crystal & space group & method & remark & energy of mixing from BiVO4 and BiNbO4 in the I41/amd structure [meV/atom] \\
\hline
Bi2NbVO8 & I-4m2 & WC & doubtful: it includes the strain energy of another functional's geometry & 1.593 \\